Simulation summary

Calculations on NiGe (nickel germanide) (No. 129) (under biaxial strain of -3% in the (110) plane) with rVV10 yield a DOS within ~0.2 eV of E$_{F}$ of 0.366 states/eV per atom, a mean carrier speed at the Fermi energy of 5.209 10⁵ m/s, a strain energy per atom of 24.93 meV/atom and a half-trace of the in-plane stress tensor (compression negative) of -10.52 GPa.
With r²SCAN, we obtain for ordered Cd$_{0.5}$Zn$_{0.5}$Te (No. 122) a volume per atom of 31.7 Å³/atom.